| compound | space group | case | functional | result |
|---|---|---|---|---|
| Ta5Ga3 | I4/mcm | (310) surface | r2SCAN | work function 4.2 eV |
| ZrSe₅ | Cmcm | - | rev-vdW-DF2 | mean surface energy of the equilibrium shape 0.29 J/m²; share of the equilibrium shape on its main form of face 55 %; flatness of the equilibrium shape 3.18; elongation of the equilibrium shape 1.44; sphericity of the equilibrium shape 0.70; formation energy of a 5 nm particle -0.626 eV per atom |
| ordered MgSe₀.₈S₀.₂ | R3̄m | - | r2SCAN+rVV10 | volume 20 Å³/atom |
| MAX-phase Mo₂GaC | - | - | r2SCAN with the coupling to phonons | Sommerfeld coefficient γ in r2SCAN 9.71 mJ/(mol K²) |
| NdPd₂Ge | Pnma | - | r2SCAN | bulk modulus 117 GPa |
| Hg2CdTe3 | Cc | - | r2SCAN | shear modulus 14 GPa; Young's modulus 37 GPa |
| CuHgTe₂(116) | I4̄2d | - | r2SCAN+rVV10 | surface energy 0.4 J/m2 |
| YMnTeO₆ | C2/c | - | r2SCAN+U | density 5.44 g/cm³; energy above competing phases -4 meV/atom |
| Pb₃Bi₂Se₆ | R3̄m | - | HSE06+D3 | magnetic moment 0.0 μB/atom |
| KMgBi | P4/nmm | - | r2SCAN+rVV10 | bulk modulus 24 GPa |
| Tl5Nb2S4Br9 | Immm | - | r2SCAN+rVV10 | calculated band gap 1.9 eV |
| NbTeSe | P2₁/m | - | r2SCAN+D4 | density 6.57 g/cm³; energy above competing phases 57 meV/atom; states at Fermi level 0.58 per eV per atom |
| TbPdIn | P6̄2m | - | r2SCAN+rVV10 | volume 21 Å³/atom |
| Fe5Ga | C2/m | - | r2SCAN | formation energy -0.1 eV/atom |
| ScGeSe | P-3m1 | - | r2SCAN+rVV10 | volume 23 Å³/atom |
| SrZn2As2 | P-3m1 | (10-11) surface | r2SCAN+rVV10 | semilocal electron affinity 3.02 eV; semilocal ionisation energy 3.76 eV |
| perovskite-type GdRh₃B | - | - | r2SCAN+rVV10 | formation energy -0.8 eV/atom |
| A15 Nb₃Al(321) | - | - | r2SCAN+rVV10 | surface energy 2.5 J/m2 |
| Ni₇PdSi₈ | P1̄ | Cr in dilute solid solution | r2SCAN | heat of solution of Cr 0.11 eV; heat of solution of Cr at saturation 0.70 eV; change of volume by one atom of Cr -2.5 Å³ |
| AgCuHgSnTe₄ | I4̄ | - | HSE06 | calculated band gap 0.3 eV |
| MgSnO3 | R3c | - | G₀W₀@r2SCAN | calculated excess of the least direct gap over the band gap by G0W0, before the exciton 0.12 eV |
| LiAlTiO4 | Imma | - | r2SCAN | bulk modulus 153 GPa |
| CuAu-ordered In₀.₅Al₀.₅As(001) | - | - | r2SCAN+rVV10 | surface energy 1.0 J/m2 |
| Cu2CdGeSe3S | Cm | - | r2SCAN | density 5.44 g/cm³; energy above competing phases 9 meV/atom; cohesive energy 3.35 eV/atom |
| LiNbF₆ | R3̄ | - | r2SCAN | density 3.31 g/cm³; cohesive energy 5.02 eV/atom |
| ZrNbCu(110) | P4/nmm | - | RPBE | adsorption energy of H by RPBE -0.87 eV; adsorption energy of OH by RPBE -1.66 eV; adsorption energy of H less that of OH by RPBE 0.79 eV |
| W3Fe3C | Fd-3m | - | r2SCAN | shear modulus 132 GPa; Young's modulus 339 GPa |
| LaAgAl2 | Cmcm | neutral La vacancy | r2SCAN | change of the net moment by a vacancy 0.00 μB |
| Hg2SiS4 | I-42m | (101) surface | r2SCAN+rVV10 | surface energy 0.3 J/m2 |
| ZnF₂(111) | Pbcn | - | r2SCAN+rVV10 | surface energy 0.8 J/m2 |
| TiFe2Al5 | I4/mmm | - | r2SCAN | spin polarisation of the current, negative for the minority spin 48 %; lowest plasma frequency of any direction 2.28 eV; highest plasma frequency of any direction 3.64 eV; resistivity times mean free path 20.0 10⁻¹⁶ Ω m²; resistivity times mean free path, along the best axis 16.6 10⁻¹⁶ Ω m²; resistivity times mean free path, along the worst axis 34.1 10⁻¹⁶ Ω m² |
| LuMg2Ir | Cmcm | neutral Mg vacancy, Mg-rich | r2SCAN | formation energy 1.6 eV |